1. alpha-quartz GeO2 in P3121, #152, Se_O defect: HSE06 hybrid DFT (remark: this charge state isn't settled) distance from the Se atom to its nearest neighbour, O (charge +4) 1.75 Å, displacement of the Se atom from the lattice site (charge +4) 1.04 Å, distance from the Se atom to its nearest neighbour, O (charge +3) 1.71 Å, displacement of the Se atom from the lattice site (charge +3) 1.28 Å, distance from the Se atom to its nearest neighbour, O (charge +2) 1.90 Å, displacement of the Se atom from the lattice site (charge +2) 1.23 Å